Computed values

We ran AM05 on a neutral S antisite on the Hg site (S_{Hg}) in Zn2HgS2Te (P3m1, No. 156) (cell size N_atoms = 24) (remark: doubtful: the moment doesn't fit the electron count, so bands are partly filled on this k-mesh) and found that its net magnetic moment of the simulation cell (spin only) is 0.665 Bohr magnetons and its max. atomic spin moment m_s is 0.180 Bohr magnetons.
When a Hf substitutional on Ti (Hf_{Ti}) (site 4 of 5) in VTi5C2N4 (Cm, No. 8) (on 1 of 15 sublattice sites) is calculated with DFT (PBEsol), the electronic DOS in a window of about ±0.4 eV centered on the Fermi energy is 0.378 states/eV per atom.